Simulation summary

Compound & Space group & System & Functional & Remark & Surface energy [J/m²] \\
\hline
CaYIr & F-43m & (110) surface, 16.6 Å film & r2SCAN+D3(BJ)-ATM+SOC & doubtful: it includes the strain energy of another functional's geometry & 1.13 \\
MgPt$_2$SrZn(100) slab & I$\bar{4}$m2 & 4.2 Å film & r2SCAN+SOC & doubtful: it includes the strain energy of another functional's geometry & 1.04 \\
BeHg$_3$S$_4$(100) slab & I$\bar{4}$2m & 11.2 Å film & PBEsol & - & 0.57 \\
Heusler GaHfNi$_2$(110) slab & - & 4.2 Å film & PBEsol & - & 1.86 \\
CrIr5 & P-62m & (10-10) surface, 16.2 Å film & HSE06 & doubtful: it includes the strain energy of another functional's geometry & 3.64 \\
GeMnSc(001) slab & P4/nmm & 20.2 Å film & HSE06 & doubtful: it includes the strain energy of another functional's geometry & 1.13 \\
CrN$_2$(11$\bar{2}$0) slab & P$\bar{6}$m2 & 6.7 Å film & PBEsol & - & 3.14 \\
CuInSc(11$\bar{2}$0) slab & P6$_3$/mmc & 6.7 Å film & r2SCAN+SOC & doubtful: it includes the strain energy of another functional's geometry & 1.48 \\
RhTa(101) slab & P4/mmm & 4.6 Å film & LDA & doubtful: it includes the strain energy of another functional's geometry & 2.63 \\
L21 InPd$_2$Ti(110) slab & - & 4.5 Å film & r²SCAN & - & 1.33 \\
CoNi$_3$Pt$_3$(11$\bar{2}$0) slab & R3m & 4.0 Å film & PBEsol & - & 2.41 \\
V5RhPt4 & P4/mmm & (110) surface, 7.6 Å film & PET-OMat-S (machine-learned potential) & - & 2.56 \\
Ag5Cu2 & R-3m & (11-20) surface, 5.6 Å film & AM05 & doubtful: it includes the strain energy of another functional's geometry & 1.35 \\
ordered MgS$_{0.2}$Te$_{0.8}$(100) slab & I$\bar{4}$m2 & 9.0 Å film & mBEEF & doubtful: it includes the strain energy of another functional's geometry & 0.38 \\
AgCu$_2$Mg(100) slab & I$\bar{4}$m2 & 7.7 Å film & r²SCAN & - & 1.21 \\
ordered Mg$_{0.2}$Cd$_{0.8}$S(100) slab & I$\bar{4}$m2 & 8.2 Å film & HSE06 & - & 0.44 \\